Simulation summary

ordered SnS1.5Se0.5 [No. 8], nanosheet, 2 layers by r2SCAN+D3(BJ) => mean distance to the nearest neighbour 2.593 Å, height between the outermost atoms 9.125 Å, mean spacing of the layers 6.055 Å
WVO4(100) slab [No. 65], 13.2 Å film by DFT (PBEsol) (remark: not the ground state) => mean distance to the nearest neighbour 1.881 Å, distance between the film's outermost nuclei 12.75 Å, shortest distance between two atoms 1.749 Å
rock-salt indium(III) nitride(110) slab, 8.2 Å film by DFT (PBEsol) => mean distance to the nearest neighbour 2.259 Å, distance between the film's outermost nuclei 6.508 Å, shortest distance between two atoms 2.204 Å
ordered WS0.5Se1.5 [No. 10], nanosheet, 2 layers by PBE+D3(BJ) => mean distance to the nearest neighbour 2.472 Å, height between the outermost atoms 9.861 Å, mean spacing of the layers 6.396 Å
CdZn2Te3 [I-4m2], (100) surface, 8.8 Å film by DFT (PBEsol) => mean distance to the nearest neighbour 2.624 Å, distance between the film's outermost nuclei 7.108 Å, shortest distance between two atoms 2.578 Å
ordered Ga0.75Al0.25As(010) slab [No. 8], 10.2 Å film by DFT (PBE) => mean distance to the nearest neighbour 2.477 Å, distance between the film's outermost nuclei 8.635 Å, shortest distance between two atoms 2.446 Å
HfSnO4(010) slab [No. 65], 6.9 Å film by DFT (PBE) => mean distance to the nearest neighbour 2.013 Å, distance between the film's outermost nuclei 6.473 Å, shortest distance between two atoms 1.955 Å
Al6AsP2Sb3(010) slab [No. 8], 6.2 Å film by DFT (PBEsol) => mean distance to the nearest neighbour 2.444 Å, distance between the film's outermost nuclei 4.960 Å, shortest distance between two atoms 2.332 Å